First-principles data

K2RhBr2Cl4 in I4/mmm by r²SCAN+rVV10 → magnetisation 0.050 T, spin polarisation at Fermi level -100 %